According to DFT (r2SCAN), Zn at the (21-31) twin boundary in hcp Ru (substituting for Ru 2.2 Å from the boundary plane, one solute atom per 0.93 nm²) (remark: this method missed its lab check) has a segregation energy relative to a substitutional site in bulk Ru (negative = favorable segregation) of -0.53 eV.